[PBEsol on HSE06 geometries] 4H-SiC (space group P63mc), S on C's site next to vanadium (V, which isn't a vacancy) on Si's site, 4H polytype, charge +2, spin 1/2, on the quasi-cubic site of C and the quasi-cubic site of Si, about Cs symmetry, nucleus: Si with 4 C at 1.87 to 1.90 Å, 3.19 Å from the atom with the most spin, mean of 2 alike: net spin on the atom (in its Voronoi cell) = 0.004 electrons
[HSE06 on r2SCAN+rVV10 geometries] AlN:Zn,Ti (16.7 and 16.7 cat%, respectively), layered hexagonal structure with the layers fixed flat, 0% biaxial strain relative to the wurtzite phase's (0001) plane, one Al32Zn8Ti8N48 SQS cell (remark: this method missed its lab check): calculated band gap (counting any defect levels) = 1.5 eV
[r2SCAN+rVV10] shorted PbTiO3-based FeCAP (P4mm phase, (001) orientation) with Cu(001) electrodes, 17-cation-plane film with TiO2 termination, fcc Cu electrodes coherently strained to the film, sharp interfaces, single domain (remark: not checked against measurements; the electrode is strained by up to 8.7%; carriers spilled into the film in r2SCAN+rVV10, so barriers and fields reflect a pinned band edge, not the interface): out-of-plane zero-field polarization of the structure in the film's middle = 67.7 μC/cm², electric displacement field in the film's middle = 65.8 μC/cm²
[HSE] m-ZrO2, ruthenium atom occupying a zirconium lattice site (RuZr), charge -1, spin 1/2, about C1 symmetry, nucleus: Ru with 6 O at 1.99 to 2.23 Å, part of the defect and with the most spin (remark: transition-metal guests' couplings missed their lab check; the orbital term is left out, and may be large): isotropic ¹⁰¹Ru hyperfine coupling a = 73.3 MHz, axial ¹⁰¹Ru hyperfine coupling b (A∥ = a + 2b) = 29.2 MHz
[r2SCAN-D4/SMD//B3LYP-D4] the aqueous cleavage of the Al-N bond of Al(NH2)2(NH3)-NHAl(NH2)2(NH3) (a cluster model of AlN) by H2O2 (keeping its O-O bond), 3 further explicit waters, etchant at 1 mol/L, an alternative to the lowest path found, a path on which the metal first binds the new group (remark: this method missed its lab check; the metal has fewer neighbors than in many solids, so may react far more easily than its film; the metal may hold too few waters; ωB97M-V's barriers on metals are below measured ones; forms with a further bridge, which can be much lower, were left out): Gibbs energy barrier at 25 °C (largest rise from the reactants or any minimum reached first) = 57.7 kJ/mol
[r2SCAN on HSE06 geometries] GaAs, interstitial iron (Fe_{i}), charge +2, spin 2, about C3v symmetry, nucleus: Ga with 4 As at 2.43 to 2.52 Å and 1 Fe at 3.00 Å, 3.0 Å from the atom with the most spin, mean of 3 alike: net spin on the atom (in its Voronoi cell) = -0.004 electrons
[r²SCAN] non-crystalline In-Zn oxide of metal composition In:Zn = 1:1, Zn atom (neighbours O at 1.92, 1.95 and 1.99 Å; H at 1.62 Å; nearest metal Zn at 2.92 Å; 1.62 Å from the defect) at an O vacancy holding two H (charge 0; as two H on metals; the missing O was bonded to 3 In and 1 Zn; nearest metals Zn at 1.9 Å, In at 2.1 Å, In at 2.2 Å, In at 2.8 Å and In at 3.0 Å) (remark: not checked against measurements; a learned potential made the glass; with the core hole its sign may differ): initial-state Zn 1s binding-energy shift (relative to its element's mean in the defect-free film) = 0.72 eV, initial-state Zn 1s binding-energy shift (relative to the same atom without the defect) = 0.51 eV
[HSE06 on r2SCAN geometries] amorphous In-Ga-Zn-O (In:Ga:Zn = 1:3:6), Zn atom (bonded to 4 O; 3.72 Å from the defect) at an O vacancy holding two H (charge 0; as two H on metals; the missing O was bonded to 3 In and 1 Zn; nearest metals Zn at 2.3 Å, In at 2.3 Å, In at 2.4 Å, In at 2.5 Å and In at 3.0 Å) (remark: such values missed their lab check; a learned potential made the glass): quadrupole coupling C_Q of ⁶⁷Zn = -24.2 MHz